Compound  Symmetry  Theory  Result
Nb3Mo5  No. 229  r²SCAN  compression modulus 238 GPa
TiMnCo2  No. 123  r²SCAN  atomic volume 12.5 A^3/atom